Ca2Al2O5 [Ima2], O vacancy, site 8c at 0.01 0.75 0.24
functional: HSE06
remark: further charges may be stable
E_ZPL (hole capture, initial charge +1): 3.02 eV
E_rel (h⁺ capture at q = +1): 1.43 eV
average phonon energy ⟨ħω⟩ for hole trapping at a defect of charge +1: 67 meV
lower bound on the HR factor for hole capture at charge +1: 21.4
classical nonradiative hole-trapping barrier (defect charge +1 before capture): 0.44 eV
PL peak position for radiative hole capture by the +1 charge state: 1.59 eV

TbRhZn [Pnma], dilute-limit P incorporation
functional: r2SCAN
remark: it replaces Rh; with a chemical potential of -1.45 eV for the replaced atom
heat of solution with respect to the pure elemental solute: -2.14 eV